- CoFeSi (Pnma, no. 62): r²SCAN net magnetic moment 1.1 μB/atom
- CuLaS2 (P3m1, no. 156): r²SCAN net magnetic moment 0.0 μB/atom